hexagonal AgLi(101̄0) surface (P6₃/mmc), 5.1 Å slab / PW91 / theoretical band gap E_g: 0.0 eV
tetragonal CuAu₃ (P4/mmm), Fe incorporated on the Cu sublattice (Fe_Cu), site fraction 1/8 / LDA (remark: doubtful: it includes the strain energy of another functional's geometry) / substitution energy E_sub: 0.8 eV